Relaxed structures from a DFT study of the reaction O-AlMe(OiPr)* + H2O → O-Al(OH)(OiPr)* + CH4 (co-reactant's ligand exchange; following O-H* + AlMe2(OiPr) → O-AlMe(OiPr)* + CH4; the grafted Al is bonded to two O of the surface) on hydroxylated monoclinic ZrO2(-111), with 4.5 bridging OH per nm²

They can include metastable forms, forms that only their symmetry keeps from distorting, and reference structures, such as a clean host or a free molecule. Many lattices were held, and may come from another functional. Learned potentials proposed many of the starting structures, and made any amorphous part.

A slab (1 Al, 4 C, 21 H, 79 O and 36 Zr atoms), relaxed in r2SCAN+rVV10 with the first 45 atoms held:
141
Lattice="11.9703 0 0 -4.9808 11.1149 0 0 0 27.5" pbc="T T F"
H 0.136 2.003 6.001
H 6.455 5.707 6.001
H 0.808 9.414 6
H 7.439 2.711 6.131
H 1.79 6.416 6.131
H -3.862 10.115 6.135
O -0.314 2.757 6.399
O 6.005 6.461 6.4
O 0.357 10.167 6.4
O 7.946 3.331 6.665
O 2.297 7.037 6.664
O -3.355 10.739 6.665
O 10.665 0.424 7.316
O 5.014 4.129 7.315
O -0.636 7.834 7.316
O 4.149 0.677 7.63
O 8.146 0.699 7.563
Zr 9.684 2.355 7.648
O -1.501 4.382 7.631
O 2.496 4.404 7.561
Zr 4.033 6.059 7.648
O -3.155 8.109 7.562
O 4.819 8.087 7.63
Zr -1.617 9.764 7.647
Zr 3.741 2.632 8.046
Zr -1.91 6.337 8.046
Zr 4.411 10.042 8.046
Zr 6.226 0.108 8.101
Zr 0.575 3.813 8.1
Zr 6.894 7.518 8.101
O 1.751 2.014 8.175
O 8.07 5.719 8.178
O 2.42 9.424 8.178
Zr 0.501 0.4 8.405
Zr 6.821 4.106 8.405
Zr 1.17 7.811 8.405
O 5.89 2.14 8.743
O 0.24 5.845 8.743
O 6.559 9.55 8.743
O -0.659 2.231 9.026
O 5.661 5.936 9.027
O 0.01 9.641 9.027
O 8.57 3.07 9.241
O 2.919 6.775 9.241
O -2.731 10.48 9.241
O 3.786 2.982 10
O -1.848 6.721 9.987
O 4.459 10.428 9.978
O 6.67 0.202 10.316
O 1.04 3.88 10.332
O 7.345 7.585 10.304
O 0.25 0.326 10.54
O 6.564 4.021 10.545
O 0.912 7.72 10.547
Zr 5.554 2.031 10.847
Zr -0.083 5.732 10.848
Zr 6.229 9.44 10.836
O -1.397 4.171 11.024
O 4.92 7.874 11.047
O 4.248 0.457 11.091
Zr -0.281 2.329 11.179
Zr 6.038 6.037 11.171
Zr 0.399 9.743 11.172
Zr 8.62 3.569 11.259
Zr 2.969 7.251 11.258
Zr -2.687 10.935 11.294
O 9.732 1.75 11.403
O 4.077 5.419 11.395
O -1.546 9.133 11.443
Zr 8.423 0.177 11.569
Zr 2.772 3.852 11.604
Zr -2.881 7.574 11.575
O 1.787 1.823 11.948
O 8.106 5.59 11.893
O 2.461 9.285 11.865
O -4.008 9.398 12.044
O 7.298 2.008 12.117
O 1.653 5.69 12.118
O -1.101 6.595 12.436
O 5.225 10.389 12.396
O 4.563 2.914 12.451
O -0.227 2.793 13.208
O 6.067 6.425 13.197
O 0.456 10.189 13.215
O 8.983 3.668 13.403
O 3.341 7.353 13.395
O -2.373 10.976 13.587
O 8.094 0.048 13.669
O 2.433 3.739 13.703
O -3.152 7.483 13.683
Zr 7.823 5.503 14.04
Zr 2.212 9.168 14.016
Zr 1.505 1.752 14.079
Zr 7.807 2.103 14.327
Zr 2.104 5.771 14.34
O 0.937 7.563 14.258
Zr 5.211 10.659 14.35
Zr 4.597 3.283 14.389
O 6.606 3.888 14.372
Zr -1.038 6.941 14.376
Zr -3.694 9.407 14.441
O 0.241 0.154 14.53
O 6.317 8.827 14.456
O 5.855 1.499 14.836
O 9.82 1.523 14.794
Zr -1.351 3.562 14.796
O 0.157 5.183 14.794
O 4.174 5.212 14.815
Zr 4.944 7.245 14.784
Zr -0.539 11.05 14.803
O 3.338 1.767 15.104
O -2.329 5.483 15.117
O -1.391 8.923 15.088
O 3.959 9.193 15.165
O 1.184 9.976 15.722
O 0.348 2.598 15.796
O 6.755 6.424 15.751
O 2.98 6.843 16.028
O 8.708 3.15 16.054
H 7.274 7.122 16.192
H 0.067 1.821 16.297
H 8.267 3.913 16.448
H 2.52 7.595 16.422
O -3.632 9.09 16.391
H 1.672 10.435 16.411
Al -1.938 9.061 16.806
O -1.305 10.753 16.868
H 2.778 1.4 17.409
H 5.253 1.681 17.432
H -1.175 6.713 17.55
C 3.413 0.636 17.874
C -1.198 7.714 18.006
C 4.724 1.268 18.297
H -0.169 7.948 18.305
H -3.231 10.637 18.701
H 5.37 0.521 18.772
H -1.786 7.601 18.924
H 4.551 2.077 19.011
C -2.304 11.113 19.038
H -1.677 10.362 19.529
H 2.413 0.756 19.78

A slab (1 Al, 4 C, 23 H, 80 O and 36 Zr atoms), relaxed in r2SCAN+rVV10 with the first 45 atoms held:
144
Lattice="11.9703 0 0 -4.9808 11.1149 0 0 0 27.5" pbc="T T F"
H 0.136 2.003 6.001
H 6.455 5.707 6.001
H 0.808 9.414 6
H 7.439 2.711 6.131
H 1.79 6.416 6.131
H -3.862 10.115 6.135
O -0.314 2.757 6.399
O 6.005 6.461 6.4
O 0.357 10.167 6.4
O 7.946 3.331 6.665
O 2.297 7.037 6.664
O -3.355 10.739 6.665
O 10.665 0.424 7.316
O 5.014 4.129 7.315
O -0.636 7.834 7.316
O 4.149 0.677 7.63
O 8.146 0.699 7.563
Zr 9.684 2.355 7.648
O -1.501 4.382 7.631
O 2.496 4.404 7.561
Zr 4.033 6.059 7.648
O -3.155 8.109 7.562
O 4.819 8.087 7.63
Zr -1.617 9.764 7.647
Zr 3.741 2.632 8.046
Zr -1.91 6.337 8.046
Zr 4.411 10.042 8.046
Zr 6.226 0.108 8.101
Zr 0.575 3.813 8.1
Zr 6.894 7.518 8.101
O 1.751 2.014 8.175
O 8.07 5.719 8.178
O 2.42 9.424 8.178
Zr 0.501 0.4 8.405
Zr 6.821 4.106 8.405
Zr 1.17 7.811 8.405
O 5.89 2.14 8.743
O 0.24 5.845 8.743
O 6.559 9.55 8.743
O -0.659 2.231 9.026
O 5.661 5.936 9.027
O 0.01 9.641 9.027
O 8.57 3.07 9.241
O 2.919 6.775 9.241
O -2.731 10.48 9.241
O 3.79 2.983 9.994
O -1.851 6.727 9.996
O 4.461 10.429 9.975
O 6.67 0.201 10.313
O 1.035 3.879 10.331
O 7.354 7.585 10.311
O 0.25 0.321 10.541
O 6.569 4.026 10.546
O 0.909 7.724 10.547
Zr 5.558 2.03 10.844
Zr 6.237 9.435 10.835
Zr -0.103 5.744 10.87
O -1.403 4.17 11.016
O 4.921 7.874 11.036
O 4.249 0.458 11.09
Zr -0.279 2.328 11.169
Zr 6.044 6.044 11.171
Zr 2.97 7.256 11.25
Zr 0.398 9.744 11.176
Zr 8.62 3.569 11.256
Zr -2.684 10.931 11.29
O 9.733 1.748 11.406
O 4.082 5.423 11.394
O -1.543 9.134 11.448
Zr 8.424 0.175 11.561
Zr 2.773 3.855 11.584
Zr -2.862 7.567 11.606
O 1.795 1.82 11.937
O 8.11 5.595 11.908
O 2.453 9.291 11.861
O 7.298 2.007 12.113
O 1.659 5.692 12.099
O -4.002 9.396 12.051
O 4.568 2.92 12.439
O 5.209 10.366 12.39
O -1.109 6.585 12.477
O -0.219 2.809 13.187
O 6.076 6.441 13.201
O 0.437 10.188 13.232
O 8.977 3.665 13.397
O 3.35 7.36 13.382
O -2.353 10.976 13.6
O 8.089 0.046 13.664
O 2.44 3.742 13.677
O -3.136 7.505 13.733
Zr 7.828 5.505 14.043
Zr 2.204 9.163 14.008
Zr 1.511 1.76 14.06
O 0.923 7.562 14.172
Zr 7.803 2.1 14.32
Zr 2.1 5.768 14.295
Zr 5.199 10.655 14.338
O 0.219 0.179 14.417
Zr 4.597 3.293 14.372
O 6.608 3.895 14.37
Zr -3.702 9.444 14.438
Zr -1.039 6.978 14.474
O 6.314 8.832 14.475
O 5.85 1.504 14.82
O 9.817 1.522 14.78
Zr -1.353 3.553 14.76
O 0.178 5.144 14.78
O 4.169 5.22 14.807
Zr 4.932 7.251 14.776
Zr -0.529 11.07 14.825
O 3.334 1.788 15.094
O -2.328 5.464 15.124
O -1.448 8.947 15.246
O 3.948 9.185 15.164
O 1.19 9.97 15.712
O 0.334 2.588 15.786
O 6.736 6.407 15.763
O 2.917 6.828 16.006
O 8.692 3.133 16.052
H 7.234 7.102 16.222
H 0.054 1.801 16.272
H 8.238 3.896 16.431
H 2.406 7.547 16.398
O -3.718 9.398 16.409
H 1.678 10.347 16.448
H 0.028 5.881 16.735
O -0.201 6.822 16.73
Al -2.064 9.294 16.915
O -1.198 10.873 16.945
H 4.664 2.382 17.26
H 2.203 1.943 17.452
H -0.71 7.037 17.526
H 5.843 1.189 17.835
C 4.872 1.647 18.041
C 3.767 0.612 18.107
H 1.612 0.488 18.283
C 2.399 1.25 18.273
C -1.839 8.347 18.628
H -2.285 7.345 18.671
H 4.94 2.178 18.994
H -1.015 11.071 18.969
H -0.835 8.301 19.067
H 2.352 1.803 19.216
H -2.441 8.937 19.332

A slab (1 Al, 4 C, 23 H, 80 O and 36 Zr atoms), relaxed in r2SCAN+rVV10 with the first 45 atoms held:
144
Lattice="11.9703 0 0 -4.9808 11.1149 0 0 0 27.5" pbc="T T F"
H 0.136 2.003 6.001
H 6.455 5.707 6.001
H 0.808 9.414 6
H 7.439 2.711 6.131
H 1.79 6.416 6.131
H -3.862 10.115 6.135
O -0.314 2.757 6.399
O 6.005 6.461 6.4
O 0.357 10.167 6.4
O 7.946 3.331 6.665
O 2.297 7.037 6.664
O -3.355 10.739 6.665
O 10.665 0.424 7.316
O 5.014 4.129 7.315
O -0.636 7.834 7.316
O 4.149 0.677 7.63
O 8.146 0.699 7.563
Zr 9.684 2.355 7.648
O -1.501 4.382 7.631
O 2.496 4.404 7.561
Zr 4.033 6.059 7.648
O -3.155 8.109 7.562
O 4.819 8.087 7.63
Zr -1.617 9.764 7.647
Zr 3.741 2.632 8.046
Zr -1.91 6.337 8.046
Zr 4.411 10.042 8.046
Zr 6.226 0.108 8.101
Zr 0.575 3.813 8.1
Zr 6.894 7.518 8.101
O 1.751 2.014 8.175
O 8.07 5.719 8.178
O 2.42 9.424 8.178
Zr 0.501 0.4 8.405
Zr 6.821 4.106 8.405
Zr 1.17 7.811 8.405
O 5.89 2.14 8.743
O 0.24 5.845 8.743
O 6.559 9.55 8.743
O -0.659 2.231 9.026
O 5.661 5.936 9.027
O 0.01 9.641 9.027
O 8.57 3.07 9.241
O 2.919 6.775 9.241
O -2.731 10.48 9.241
O 3.789 2.993 9.997
O -1.847 6.726 9.993
O 4.462 10.423 9.978
O 6.672 0.201 10.31
O 1.035 3.888 10.331
O 7.355 7.59 10.313
O 0.251 0.321 10.542
O 6.563 4.021 10.545
O 0.911 7.722 10.548
Zr 5.555 2.031 10.845
Zr 6.234 9.436 10.836
Zr -0.096 5.74 10.867
O -1.403 4.169 11.023
O 4.921 7.875 11.042
O 4.242 0.462 11.061
Zr -0.281 2.333 11.17
Zr 6.044 6.041 11.169
Zr 0.398 9.745 11.162
Zr 8.616 3.564 11.258
Zr 2.971 7.248 11.256
Zr -2.685 10.949 11.29
O 9.731 1.745 11.399
O 4.081 5.42 11.396
O -1.543 9.142 11.456
Zr 8.424 0.175 11.565
Zr 2.77 3.854 11.598
Zr -2.856 7.563 11.599
O 1.781 1.846 11.926
O 8.106 5.586 11.896
O 2.462 9.283 11.86
O 7.294 2.002 12.114
O 1.656 5.69 12.119
O -4.002 9.395 12.068
O 5.231 10.386 12.397
O 4.555 2.901 12.456
O -1.103 6.583 12.468
O -0.229 2.789 13.201
O 6.063 6.431 13.194
O 0.484 10.262 13.187
O 8.973 3.65 13.397
O 3.34 7.355 13.393
O -2.391 11.044 13.54
O 8.103 0.047 13.668
O 2.436 3.738 13.706
O -3.157 7.464 13.709
Zr 7.822 5.499 14.036
Zr 2.216 9.17 14.003
Zr 1.507 1.768 14.068
O 0.926 7.576 14.243
Zr 7.803 2.097 14.326
Zr 2.095 5.776 14.336
Zr 4.595 3.286 14.392
O 6.599 3.89 14.368
Zr -3.694 9.428 14.377
Zr 5.211 10.657 14.35
O 0.245 0.157 14.545
Zr -1.039 6.937 14.465
O 6.322 8.832 14.465
O 9.822 1.519 14.801
Zr -1.357 3.548 14.783
O 0.161 5.175 14.795
O 4.172 5.214 14.821
Zr 4.945 7.243 14.779
Zr -0.531 11.067 14.769
O 5.859 1.511 14.85
O -1.419 9.059 14.892
O 3.335 1.76 15.13
O -2.341 5.433 15.112
O 3.957 9.19 15.161
O 1.178 9.976 15.693
O 0.341 2.601 15.794
O 6.758 6.43 15.752
O 2.962 6.844 16.026
O 8.683 3.127 16.062
H 7.284 7.158 16.136
H 0.065 1.811 16.278
H 8.224 3.894 16.425
H 2.486 7.592 16.409
O -3.587 8.996 16.351
H 1.66 10.431 16.389
Al -1.885 8.971 16.606
O -1.094 7.417 16.83
O -1.196 10.559 16.973
H 2.216 1.676 17.379
H 4.751 1.925 17.373
H -1.418 6.697 17.373
H 1.484 0.19 18.028
C 3.639 0.256 18.156
H 5.748 0.74 18.239
C 2.278 0.929 18.174
C 4.78 1.25 18.231
H -3.271 8.797 18.879
H -1.266 10.691 19.016
H 2.116 1.43 19.134
H 4.703 1.849 19.142
H -1.609 8.343 19.42
C -2.67 8.357 19.68
H -3.009 7.335 19.851
H -2.802 8.944 20.589

A slab (1 Al, 4 C, 23 H, 80 O and 36 Zr atoms), relaxed in r2SCAN+rVV10 with the first 45 atoms held:
144
Lattice="11.9703 0 0 -4.9808 11.1149 0 0 0 27.5" pbc="T T F"
H 0.136 2.003 6.001
H 6.455 5.707 6.001
H 0.808 9.414 6
H 7.439 2.711 6.131
H 1.79 6.416 6.131
H -3.862 10.115 6.135
O -0.314 2.757 6.399
O 6.005 6.461 6.4
O 0.357 10.167 6.4
O 7.946 3.331 6.665
O 2.297 7.037 6.664
O -3.355 10.739 6.665
O 10.665 0.424 7.316
O 5.014 4.129 7.315
O -0.636 7.834 7.316
O 4.149 0.677 7.63
O 8.146 0.699 7.563
Zr 9.684 2.355 7.648
O -1.501 4.382 7.631
O 2.496 4.404 7.561
Zr 4.033 6.059 7.648
O -3.155 8.109 7.562
O 4.819 8.087 7.63
Zr -1.617 9.764 7.647
Zr 3.741 2.632 8.046
Zr -1.91 6.337 8.046
Zr 4.411 10.042 8.046
Zr 6.226 0.108 8.101
Zr 0.575 3.813 8.1
Zr 6.894 7.518 8.101
O 1.751 2.014 8.175
O 8.07 5.719 8.178
O 2.42 9.424 8.178
Zr 0.501 0.4 8.405
Zr 6.821 4.106 8.405
Zr 1.17 7.811 8.405
O 5.89 2.14 8.743
O 0.24 5.845 8.743
O 6.559 9.55 8.743
O -0.659 2.231 9.026
O 5.661 5.936 9.027
O 0.01 9.641 9.027
O 8.57 3.07 9.241
O 2.919 6.775 9.241
O -2.731 10.48 9.241
O 3.79 2.989 10
O -1.846 6.732 9.976
O 4.454 10.415 9.983
O 6.673 0.196 10.323
O 1.038 3.87 10.321
O 7.336 7.591 10.301
O 0.25 0.326 10.539
O 6.562 4.018 10.544
O 0.916 7.724 10.546
Zr -0.082 5.728 10.839
Zr 6.224 9.442 10.84
Zr 5.552 2.034 10.855
O -1.395 4.167 11.026
O 4.248 0.462 11.085
O 4.918 7.872 11.088
Zr -0.281 2.325 11.176
Zr 8.622 3.562 11.25
Zr 6.046 6.034 11.164
Zr 0.403 9.741 11.175
Zr 2.965 7.236 11.277
Zr -2.685 10.943 11.287
O 9.727 1.743 11.391
O 4.083 5.42 11.408
O -1.543 9.142 11.445
Zr 8.422 0.172 11.579
Zr 2.769 3.853 11.598
Zr -2.881 7.581 11.559
O 1.792 1.831 11.944
O 8.123 5.588 11.863
O 2.467 9.264 11.891
O -4.004 9.407 12.04
O 7.296 2.006 12.121
O 1.647 5.682 12.086
O -1.113 6.602 12.406
O 5.233 10.403 12.405
O 4.563 2.927 12.462
O -0.235 2.756 13.205
O 6.094 6.401 13.189
O 0.462 10.216 13.211
O 8.982 3.656 13.395
O 3.314 7.312 13.494
O -2.37 10.998 13.581
O 8.091 0.048 13.676
O 2.439 3.75 13.701
O -3.148 7.485 13.663
Zr 7.856 5.484 14.015
Zr 2.198 9.157 14.035
Zr 1.498 1.754 14.079
O 0.908 7.562 14.237
Zr 7.79 2.101 14.33
Zr -1.054 6.939 14.342
Zr 4.581 3.332 14.403
O 6.596 3.9 14.363
Zr 2.066 5.738 14.378
O 6.351 8.843 14.424
Zr -3.655 9.419 14.428
Zr 5.206 10.663 14.36
O 0.25 0.153 14.552
O 0.092 5.15 14.682
O 5.841 1.532 14.845
O 9.81 1.516 14.807
Zr -1.361 3.559 14.787
Zr 5.052 7.286 14.761
Zr -0.535 11.081 14.79
O 4.128 5.263 14.939
O 3.335 1.794 15.103
O -2.334 5.485 15.12
O -1.401 8.945 15.052
O 3.96 9.164 15.141
O 6.88 6.413 15.712
O 1.168 10 15.709
O 0.347 2.618 15.794
O 8.69 3.159 16.047
H 7.39 7.116 16.157
H 0.077 1.848 16.31
H 8.254 3.934 16.424
O 2.223 6.367 16.371
O -3.614 9.056 16.38
H 1.614 10.319 16.498
H 1.48 6.85 16.749
Al -1.917 9.063 16.777
H 3.565 6.802 16.886
O -1.313 10.764 16.851
O 4.547 7.125 16.955
H 5.064 6.374 17.274
H 2.84 1.439 17.41
H 5.326 1.604 17.476
H -0.993 6.744 17.47
C 3.432 0.639 17.871
C -1.08 7.734 17.943
H -0.068 8.043 18.234
C 4.765 1.202 18.325
H -3.276 10.704 18.647
H 5.366 0.418 18.798
H -1.638 7.557 18.869
C 2.648 0.014 19.009
H 4.62 2.007 19.051
H -1.749 10.337 19.491
H 2.411 0.764 19.768

A slab (1 Al, 4 C, 23 H, 80 O and 36 Zr atoms), relaxed in r2SCAN+rVV10 with the first 45 atoms held:
144
Lattice="11.9703 0 0 -4.9808 11.1149 0 0 0 27.5" pbc="T T F"
H 0.136 2.003 6.001
H 6.455 5.707 6.001
H 0.808 9.414 6
H 7.439 2.711 6.131
H 1.79 6.416 6.131
H -3.862 10.115 6.135
O -0.314 2.757 6.399
O 6.005 6.461 6.4
O 0.357 10.167 6.4
O 7.946 3.331 6.665
O 2.297 7.037 6.664
O -3.355 10.739 6.665
O 10.665 0.424 7.316
O 5.014 4.129 7.315
O -0.636 7.834 7.316
O 4.149 0.677 7.63
O 8.146 0.699 7.563
Zr 9.684 2.355 7.648
O -1.501 4.382 7.631
O 2.496 4.404 7.561
Zr 4.033 6.059 7.648
O -3.155 8.109 7.562
O 4.819 8.087 7.63
Zr -1.617 9.764 7.647
Zr 3.741 2.632 8.046
Zr -1.91 6.337 8.046
Zr 4.411 10.042 8.046
Zr 6.226 0.108 8.101
Zr 0.575 3.813 8.1
Zr 6.894 7.518 8.101
O 1.751 2.014 8.175
O 8.07 5.719 8.178
O 2.42 9.424 8.178
Zr 0.501 0.4 8.405
Zr 6.821 4.106 8.405
Zr 1.17 7.811 8.405
O 5.89 2.14 8.743
O 0.24 5.845 8.743
O 6.559 9.55 8.743
O -0.659 2.231 9.026
O 5.661 5.936 9.027
O 0.01 9.641 9.027
O 8.57 3.07 9.241
O 2.919 6.775 9.241
O -2.731 10.48 9.241
O 3.79 2.989 10
O -1.847 6.729 9.978
O 4.452 10.411 9.983
O 6.671 0.193 10.324
O 1.037 3.869 10.321
O 7.336 7.591 10.299
O 0.249 0.325 10.538
O 6.562 4.017 10.544
O 0.917 7.726 10.544
Zr -0.082 5.729 10.84
Zr 6.223 9.44 10.839
Zr 5.55 2.033 10.857
O -1.393 4.168 11.034
O 4.249 0.462 11.092
O 4.917 7.87 11.09
Zr -0.28 2.324 11.177
Zr 8.622 3.561 11.25
Zr 6.048 6.032 11.161
Zr 0.402 9.74 11.175
Zr 2.965 7.234 11.279
Zr -2.687 10.942 11.288
O 9.725 1.74 11.388
O 4.083 5.421 11.411
O -1.546 9.145 11.437
Zr 8.422 0.17 11.578
Zr 2.769 3.853 11.597
Zr -2.88 7.583 11.56
O 1.792 1.83 11.943
O 8.128 5.588 11.862
O 2.464 9.259 11.898
O -4.007 9.405 12.04
O 7.295 2.005 12.119
O 1.647 5.685 12.082
O -1.097 6.626 12.408
O 5.23 10.399 12.404
O 4.561 2.927 12.464
O -0.241 2.738 13.205
O 6.096 6.4 13.182
O 0.453 10.192 13.216
O 8.983 3.655 13.393
O 3.306 7.319 13.516
O -2.378 10.993 13.581
O 8.086 0.044 13.673
O 2.436 3.745 13.698
O -3.147 7.484 13.663
Zr 7.858 5.483 14.014
Zr 2.192 9.158 14.045
Zr 1.493 1.75 14.079
Zr 7.782 2.099 14.325
O 6.592 3.895 14.342
Zr -1.053 6.937 14.348
O 0.923 7.554 14.325
Zr 4.58 3.332 14.407
Zr 2.058 5.716 14.39
O 6.341 8.842 14.434
Zr -3.663 9.414 14.437
Zr 5.205 10.667 14.358
O 0.245 0.15 14.556
O 0.071 5.134 14.637
O 5.837 1.528 14.843
O 9.801 1.513 14.812
Zr -1.369 3.554 14.785
Zr 5.058 7.26 14.762
Zr -0.545 11.077 14.792
O 4.136 5.272 14.92
O 3.332 1.791 15.101
O -2.337 5.489 15.126
O -1.407 8.947 15.055
O 3.956 9.187 15.176
O 6.866 6.403 15.689
O 1.167 10.017 15.72
O 0.343 2.621 15.792
O 8.674 3.16 16.042
H 7.36 7.063 16.207
H 0.082 1.858 16.322
H 8.229 3.926 16.426
O 2.138 6.017 16.443
O -3.616 9.075 16.392
H 1.622 10.435 16.456
Al -1.918 9.066 16.782
H 1.341 6.281 16.914
H 3.454 6.644 16.874
O 4.336 7.18 16.919
O -1.309 10.765 16.857
H 4.053 8.089 17.088
H 2.825 1.431 17.419
H 5.301 1.645 17.457
H -1.146 6.705 17.476
C 3.433 0.641 17.876
C -1.069 7.714 17.912
H -0.002 7.942 18.032
C 4.762 1.227 18.313
H -3.246 10.678 18.674
H 5.385 0.452 18.773
H -1.497 7.626 18.916
C 2.672 0.008 19.025
H 4.612 2.026 19.044
H -1.706 10.346 19.508
H 2.425 0.76 19.778

A slab (1 Al, 4 C, 23 H, 80 O and 36 Zr atoms), relaxed in r2SCAN+rVV10 with the first 45 atoms held:
144
Lattice="11.9703 0 0 -4.9808 11.1149 0 0 0 27.5" pbc="T T F"
H 0.136 2.003 6.001
H 6.455 5.707 6.001
H 0.808 9.414 6
H 7.439 2.711 6.131
H 1.79 6.416 6.131
H -3.862 10.115 6.135
O -0.314 2.757 6.399
O 6.005 6.461 6.4
O 0.357 10.167 6.4
O 7.946 3.331 6.665
O 2.297 7.037 6.664
O -3.355 10.739 6.665
O 10.665 0.424 7.316
O 5.014 4.129 7.315
O -0.636 7.834 7.316
O 4.149 0.677 7.63
O 8.146 0.699 7.563
Zr 9.684 2.355 7.648
O -1.501 4.382 7.631
O 2.496 4.404 7.561
Zr 4.033 6.059 7.648
O -3.155 8.109 7.562
O 4.819 8.087 7.63
Zr -1.617 9.764 7.647
Zr 3.741 2.632 8.046
Zr -1.91 6.337 8.046
Zr 4.411 10.042 8.046
Zr 6.226 0.108 8.101
Zr 0.575 3.813 8.1
Zr 6.894 7.518 8.101
O 1.751 2.014 8.175
O 8.07 5.719 8.178
O 2.42 9.424 8.178
Zr 0.501 0.4 8.405
Zr 6.821 4.106 8.405
Zr 1.17 7.811 8.405
O 5.89 2.14 8.743
O 0.24 5.845 8.743
O 6.559 9.55 8.743
O -0.659 2.231 9.026
O 5.661 5.936 9.027
O 0.01 9.641 9.027
O 8.57 3.07 9.241
O 2.919 6.775 9.241
O -2.731 10.48 9.241
O 3.786 2.991 10.003
O -1.846 6.725 9.988
O 4.465 10.432 9.975
O 6.666 0.206 10.314
O 1.047 3.882 10.339
O 7.347 7.588 10.301
O 0.251 0.326 10.542
O 6.564 4.022 10.546
O 0.91 7.718 10.547
Zr -0.081 5.731 10.849
Zr 6.232 9.439 10.836
Zr 5.542 2.04 10.863
O -1.394 4.171 11.014
O 4.916 7.877 11.031
O 4.241 0.455 11.079
Zr -0.275 2.332 11.178
Zr 6.038 6.039 11.168
Zr 2.969 7.254 11.25
Zr 0.397 9.748 11.162
Zr 8.624 3.567 11.251
Zr -2.689 10.935 11.298
O 9.738 1.747 11.404
O 4.082 5.424 11.406
O -1.546 9.133 11.446
Zr 8.424 0.175 11.556
Zr 2.789 3.842 11.627
Zr -2.881 7.578 11.575
O 2.455 9.294 11.849
O 8.115 5.591 11.88
O 1.784 1.824 11.953
O -4.011 9.395 12.048
O 7.307 2.005 12.105
O 1.658 5.69 12.125
O -1.105 6.591 12.44
O 5.223 10.373 12.403
O 4.547 2.886 12.477
O -0.232 2.795 13.21
O 6.101 6.488 13.182
O 0.457 10.207 13.206
O 9.007 3.675 13.39
O 3.325 7.389 13.379
O -2.376 10.972 13.585
O 8.094 0.056 13.655
O 2.418 3.734 13.731
O -3.154 7.486 13.693
Zr 7.83 5.493 14.005
Zr 2.202 9.184 14.001
Zr 1.506 1.751 14.083
O 6.6 3.891 14.208
Zr 7.788 2.104 14.289
Zr 2.09 5.782 14.321
O 0.927 7.572 14.254
Zr -1.047 6.943 14.38
Zr 5.209 10.671 14.353
O 0.234 0.156 14.521
Zr 4.583 3.305 14.462
O 6.323 8.829 14.515
Zr -3.687 9.412 14.461
O 4.165 5.267 14.698
Zr 4.922 7.276 14.742
O 9.798 1.531 14.82
Zr -1.354 3.56 14.788
O 0.142 5.188 14.794
Zr -0.536 11.057 14.797
O 5.873 1.503 14.868
O 3.332 1.75 15.104
O -2.348 5.484 15.127
O -1.395 8.933 15.094
O 3.946 9.209 15.155
O 1.186 9.973 15.714
O 0.34 2.598 15.797
O 6.655 6.283 15.793
O 8.628 3.181 16.044
O 2.993 6.836 16.017
H 0.068 1.823 16.305
H 7.173 6.935 16.294
H 8.267 4.006 16.392
H 2.536 7.581 16.426
O -3.614 9.151 16.416
H 1.682 10.423 16.403
H 5.669 4.667 16.585
O 5.272 3.778 16.7
Al -1.921 9.089 16.818
O -1.256 10.766 16.872
H 6 3.196 16.951
H 3.339 1.571 17.454
H 5.763 1.085 17.724
H -1.417 6.711 17.657
C 3.661 0.633 17.92
C -1.181 7.727 18.003
H -0.088 7.798 18.061
H 1.666 0.033 18.491
C 5.05 0.81 18.509
C 2.64 0.204 18.957
H -1.56 7.784 19.029
H 0.41 10.993 18.972
H 5.053 1.598 19.267
H -2.024 10.395 19.455
H 2.526 0.975 19.723
